Computed values

With MACE-MPA-0 (machine-learned potential), we obtain for GeSi3C6 [Cm, no. 8] ((001) plane strained biaxially by -2%) (remark: doubtful: it relaxed to a cell whose proportions differ from the given one's by over 8%) a strain energy per atom of 5.413 meV per atom and a mean in-plane stress σ_∥ (positive = tensile) of -4.286 GPa.
Calculations on Mg2ZnO3 [P-3m1, no. 164] (+2.4% biaxial strain parallel to (0001), zero out-of-plane strain) with PET-OMAD-S+D3(BJ) (machine-learned potential) yield a strain energy per atom of 14.32 meV per atom and a mean in-plane stress σ_∥ (positive = tensile) of 9.523 GPa.
With GGA-PBEsol, we obtain for SrAgSF [P4/nmm, no. 129] (-2.4% uniaxial strain parallel to [001]) a strain energy per atom of 1.914 meV per atom and a stress along the uniaxial loading direction (positive for tension) of -1.271 GPa.
Calculations on CdO [F-43m, no. 216] ((001) plane strained biaxially by +0.75%) with LAK (remark: doubtful: the differences between the cells may be largely numerical noise or rounding) yield a strain energy per atom of 1.024 meV per atom.
With RPBE+D3, we obtain for LuGaO3 [P3m1, no. 156] (-3.6% biaxial strain parallel to (0001), zero out-of-plane strain) a strain energy per atom of 40.91 meV per atom and a mean in-plane stress σ_∥ (positive = tensile) of -15.16 GPa.
With GGA-PBEsol, we obtain for RbNaCO3 [P3m1] (-1.5% uniaxial strain along [0001], other dimensions held) a strain energy per atom of 0.521 meV per atom and a stress along the uniaxial loading direction (positive for tension) of -0.559 GPa.
With rigid-ion Morse (force field), we obtain for SnGeO4 [Cmmm] (+3% uniaxial strain along [001]) a strain energy per atom of 10.35 meV per atom and a stress along the uniaxial loading direction (positive for tension) of 10.21 GPa.
With r²SCAN, we obtain for Sr2ZrTiO6 [I4/m, no. 87] (-0.5% uniaxial strain parallel to [001]) a strain energy per atom of 0.291 meV per atom and a stress along the uniaxial loading direction (positive for tension) of -1.472 GPa.
Calculations on SiGe3N4O2 [P1, no. 1] (+0.8% uniaxial strain parallel to [010]) with GGA-PBE yield a strain energy per atom of 0.370 meV per atom and a stress along the uniaxial loading direction (positive for tension) of 1.219 GPa.
Calculations on SnSi3O8 [P2/m, no. 10] (shear strain of +1.8% between the [010] and [100] directions) with GGA-PBEsol yield a strain energy per atom of 1.499 meV per atom and a τ of 3.001 GPa.
Calculations on TiS2 [P63/mmc, no. 194] (under uniaxial strain of -1.5% in the [0001] direction, other dimensions fixed) with GFN1-xTB (tight binding) (remark: doubtful: it relaxed to a cell whose proportions differ from the given one's by over 8%) yield a strain energy per atom of 1.192 meV per atom and a stress along the uniaxial loading direction (positive for tension) of -1.561 GPa.
With SevenNet-l3i5+D3(BJ) (machine-learned potential), we obtain for In5Ga3Te3Se5 [Cm, no. 8] (under uniaxial strain of -3% in the [010] direction, other dimensions fixed) a strain energy per atom of 4.633 meV per atom and a stress along the uniaxial loading direction (positive for tension) of -1.667 GPa.